| formula | symmetry | system | theory | remark | result |
|---|---|---|---|---|---|
| A15 Ti3Pt | - | - | r2SCAN | - | D(E) averaged from about 0.4 eV below to about 0.4 eV above EF 1.171 states/eV per atom |
| orthorhombic niobium tungsten titanium oxide Nb2WTiO8 | #65 | - | N12 | - | D(E) averaged from about 0.4 eV below to about 0.4 eV above EF 0.440 states/eV per atom |
| TaNi5 | Cmmm | Hf substituting for Ta, 1 in 6 | HSE12 | - | D(E) averaged from about 0.4 eV below to about 0.4 eV above EF 0.377 states/eV per atom |
| CoNiCu2 | P3m1 | Ga substituting for Ni (next to 3 Co, 3 Cu and 6 Ni), 25% Ga | PBEsol | - | D(E) averaged from about 0.4 eV below to about 0.4 eV above EF 0.748 states/eV per atom; spin polarization P close to the Fermi level -27.01 %; total spin moment per cell 6.517 μ_B; largest atomic spin magnetic moment 1.691 μ_B |
| 1T-NbS2 | P-3m1 | Ru substituting for Nb, 1 in 9 | LDA | - | D(E) averaged from about 0.4 eV below to about 0.4 eV above EF 0.412 states/eV per atom |
| CaIn5O8 | F-43m | Pb substituting for In (4-fold site), 1 in 20 | HSEsol | - | D(E) averaged from about 0.4 eV below to about 0.4 eV above EF 0.070 states/eV per atom |
| tetragonal Zr-Ir-Pt-Zn compound ZrIrPtZn | #119 | niobium substitutional on zirconium (Nb_{Zr}), 1 out of 8 | LDA | - | D(E) averaged from about 0.4 eV below to about 0.4 eV above EF 0.336 states/eV per atom |
| monoclinic Ti-Co-Pt-Al compound TiCoPt2Al2 | #6 | - | PBEsol | - | D(E) averaged from about 0.4 eV below to about 0.4 eV above EF 0.684 states/eV per atom |
| trigonal Zr-Pd-Zn-Al compound Zr2Pd4ZnAl | #164 | - | PBEsol | - | D(E) averaged from about 0.4 eV below to about 0.4 eV above EF 0.583 states/eV per atom |
| tetragonal Mg-La-Ag compound Mg4La5Ag | #123 | copper substitutional on silver (Cu_{Ag}), 1 out of 4 | HSE06 | - | D(E) averaged from about 0.4 eV below to about 0.4 eV above EF 0.848 states/eV per atom |
| trigonal tantalum niobium titanium carbide Ta3NbTi2C6 | #156 | - | PBEsol | - | D(E) averaged from about 0.4 eV below to about 0.4 eV above EF 0.323 states/eV per atom |
| L10 NiPt | - | niobium substitutional on nickel (Nb_{Ni}), 1 out of 16 | HISS | doubtful: the run may have ended in a false, metastable or unconverged electronic or spin state | D(E) averaged from about 0.4 eV below to about 0.4 eV above EF 0.294 states/eV per atom; spin polarization P close to the Fermi level -32.17 %; total spin moment per cell 22.97 μ_B; largest atomic spin magnetic moment 1.407 μ_B |